Computed values

crystal; space group; system; functional; result; expt.
Ba₁₀Ga₄O; #23; -; r2SCAN+rVV10; ΔEf -0.55 eV per atom; -
MgZr₆O₁₂; #148; -; r2SCAN; "elongation ratio of the Wulff shape 1.03; Wulff shape flatness 1; area-weighted mean surface energy from the Wulff construction 1.12 J/m^2; formation energy of a 5 nm nanoparticle -3.399 eV per atom"; -
Li₂Mg₃Mo₅N₁₀; #160; -; r2SCAN; ΔEf -0.92 eV per atom; -
B10O9N4; P-6; -; r2SCAN; ΔEf -2.12 eV per atom; -
Zr₂TiMoSi₂; #115; -; r2SCAN; calculated E_gap 0.00 eV; -
Gd₄Cr₄SiO₂₀; #12; interstitial copper; r2SCAN; "ΔV on adding one Cu atom -1.1 Å3; Δμ_tot of the cell upon incorporation of a single Cu atom 1 Bohr magnetons"; -
AlGeO₂(AsO₄); #1; -; r2SCAN+rVV10; B0 40 GPa; -
zinc-blende AlN; -; -; evGW0; calculated E_gap 5.50 eV; band gap = 5.34 eV (zincblende)
Lu₂CrO₆; #121; -; r2SCAN; "theoretical density 7.17 g/cc; E_hull (compound itself excluded from the hull) 4 meV atom⁻¹; E_coh per atom 6.21 eV per atom"; -
V7Te10; P-1; -; r2SCAN+rVV10 (on a learned potential's structures, which DFT didn't relax again where its forces were small, with any size correction from that potential's own relaxations); interstitial H migration barrier along the lowest-energy path 0.23 eV; -
Zr₃O₃N₂; #63; -; r2SCAN; ε∞ (r2SCAN) 5.36; -
NaLi₃Si₄O₁₀; #12; -; r2SCAN+rVV10; B0 55 GPa; -